Simulation summary

Compound & Symmetry & System & Functional & Result \\
\hline
ZnIn5O8 & F-43m & - & r²SCAN+rVV10 & transparency bandwidth above the lowest plasmon energy 2.84 eV; photon-energy span of the hyperbolic band 0.00 eV; chroma C* 19; lightness L* 18; a* -2; color coordinate b* -19 \\
Fe7TaO12 & C2/m & - & r²SCAN & density ρ 5.71 g/cm^3; decomposition energy ΔE_d (compound minus competing phases) 92 meV/atom; cohesive energy 5.54 eV/atom; Fermi-level density of states 0.28 per eV per atom \\
KZn13 & Fm-3c & - & r²SCAN & E_form -0.10 eV/atom \\
HfPtSn & F-43m & - & r²SCAN & net spin moment 0.00 μB/atom \\
half-Heusler TaFeSb & F-43m & (1 1 0) surface, no spin & r²SCAN & surface energy per unit area 2.24 J/m2 \\
tetragonal PdO & P42/mmc & - & r²SCAN, with independent particles & film extinction coefficient at 193 nm 1.55; Re(ñ) of the film at 193 nm 2.20 \\
GaVO4 & Cmcm & - & r²SCAN & density ρ 4.46 g/cm^3; decomposition energy ΔE_d (compound minus competing phases) -15 meV/atom; cohesive energy 5.48 eV/atom \\
Mg2GeO4 & Fd-3m & temperature: 300 & r²SCAN & largest eigenvalue of κ_lat (r2SCAN, phonon BTE, T = 300 K) 34.13 W/m-K; direction-averaged phonon thermal conductivity of the isotopically pure crystal at room temperature from the Boltzmann transport equation with r2SCAN 35.78 W/m-K; four-phonon scattering fraction for heat-carrying modes at room temperature from the Boltzmann transport equation with r2SCAN 3.0 %; phonon mean-free-path at a normalised accumulated thermal conductivity of 0.5 at room temperature (Peierls–Boltzmann equation, r²SCAN) 116.9 nm; κ_L along a at room temperature (BTE, r2SCAN) 34.13 W/m-K; BTE-calculated b-direction phonon thermal conductivity κ_ph at room temperature in r2SCAN 34.13 W/m-K \\
GeSb & C2/m & - & r²SCAN+rVV10 & shear modulus 23 GPa; Young's modulus 55 GPa \\
WSi4As2P4 & P21/m & - & rev-vdW-DF2 & density ρ 4.27 g/cm^3; decomposition energy ΔE_d (compound minus competing phases) 64 meV/atom; Fermi-level density of states 0.05 per eV per atom \\
In2Si2O7 & P41212 & - & r²SCAN & decomposition energy ΔE_d (compound minus competing phases) 53 meV/atom \\
BaSiBr & I-4 & - & r²SCAN & atomic volume 38.7 Å³ per atom \\
LiAlS2 & P-4m2 & - & DD-RSH-CAM & offset of the lowest direct gap above the band gap calculated with DD-RSH-CAM 0.07 eV \\
Be5P4F10 & P-4m2 & - & r²SCAN+rVV10 & shear modulus 21 GPa; Young's modulus 57 GPa \\
Sb2S5 & P21/c & - & HSE & theoretical smallest direct band-gap energy E_g,dir 1.91 eV \\
YScGaSbO7 & Imma & - & r²SCAN & density ρ 5.74 g/cm^3; cohesive energy 5.79 eV/atom \\